First-principles data

Calculations on tetragonal GeSe2 (space group I-42d, #122) with PET-MAD-S 1.6 (machine-learned potential) yield a mean atomic volume of 28.0 Å^3/atom.
Calculations on triclinic C12H24N2S2 (space group P-1, #2) (P = 3 GPa) with HSE06+D3(BJ) (remark: doubtful: the cell isn't fully relaxed) yield a CBM effective mass of 2.62 m0.